{"compound": "As1 Na1 Zn1", "space_group": "#129", "system": "+2.25% equibiaxial strain in (001)", "method": "PBEsol", "lowest q = 0 optical phonon frequency ν_opt (minus sign if imaginary) [cm^-1]": 39.06}
{"compound": "Ti5SnC6", "space_group": "C2/m", "method": "SevenNet-0 (machine-learned potential)", "lowest q = 0 optical phonon frequency ν_opt (minus sign if imaginary) [cm^-1]": 119.3}
{"compound": "Na3As-type Li₃P", "method": "vdW-DF2", "lowest q = 0 optical phonon frequency ν_opt (minus sign if imaginary) [cm^-1]": 124.2}
{"compound": "Mg1 Se2 Zn1", "space_group": "#156", "system": "+0.5% axial strain in the [11̄00] direction", "method": "MACE-MPA-0 (machine-learned potential)", "lowest q = 0 optical phonon frequency ν_opt (minus sign if imaginary) [cm^-1]": 51.70}
{"compound": "Ge1 O8 Si1 Sn2", "space_group": "#35", "system": "-1.5% equibiaxial strain in (010)", "method": "rigid-ion Morse (force field)", "lowest q = 0 optical phonon frequency ν_opt (minus sign if imaginary) [cm^-1]": 160.9}
{"compound": "Al1 N3 Sc2", "space_group": "#12", "method": "PBE", "lowest q = 0 optical phonon frequency ν_opt (minus sign if imaginary) [cm^-1]": -72.88}
{"compound": "Ga2 Y1", "space_group": "#191", "system": "+3% strain along [0001], no Poisson relaxation", "method": "r²SCAN", "remark": "doubtful: the differences between the cells may be largely numerical noise or rounding", "lowest q = 0 optical phonon frequency ν_opt (minus sign if imaginary) [cm^-1]": 55.57}
{"compound": "Br2 K1 Tl1", "space_group": "#164", "method": "LDA", "lowest q = 0 optical phonon frequency ν_opt (minus sign if imaginary) [cm^-1]": 47.25}